Crystal; Symmetry; System; Method; Wave-like tunneling fraction of the lattice thermal conductivity at 600 K from the Boltzmann transport equation in r2SCAN with the mass of one element altered [%]; Four-phonon scattering fraction for heat-carrying modes at 600 K from the Boltzmann transport equation with r2SCAN and an altered atomic mass for one element [%]; Phonon mean free path at 50% cumulative lattice thermal conductivity at 600 K (BTE, r2SCAN, one element's mass changed) [nm]; Lattice thermal conductivity along the a axis at 600 K from the Boltzmann transport equation in r2SCAN with the atomic mass of one element changed [W/mK]; Phonon thermal conductivity along the b axis at T = 600 K from r²SCAN Boltzmann transport calculations with the mass of one atomic species modified [W/mK]; c-axis lattice thermal conductivity at 600 K from the Boltzmann transport equation in r2SCAN with the atomic mass of one element altered [W/mK]
SrCa3O4; Cmmm; temperature: 600, mass of: Sr, mass: 40.1; Boltzmann equation in r2SCAN, with Sr's mass set to 40.1; 11.84; 17.9; 14.5; 5.29; 5.69; 5.76